Calculated properties

Compound  Symmetry  Theory  E$_{f}$ [eV per atom]
cubic CaPdTe  #216  DFT (PBEsol)  -1.07
cubic Ag$_{3}$Pd  #221  r2SCAN+D3(BJ)  -0.08